[HSE06 hybrid DFT] SiSeS in #14: computed band gap = 3.74 eV